First-principles data

When NbN on nitride planes Al·Al·Al·Al·Al·Al on GaN at −1% strain, In in channel plane 4 is calculated with PBE (remark: planes in order from the GaN), the minimum nitride-plane buckling is 0.59 angstrom.
When TiN on eight Al–N bilayers on GaN at a strain of −1%, with In incorporated in channel plane 2 is calculated with LDA (remark: planes in order from the GaN), the minimum nitride-plane buckling is 0.56 angstrom, the depth of the two-dimensional electron system (2DES) is 3.48 angstrom and the energy spacing of the quantised sub-bands is 0.937 eV.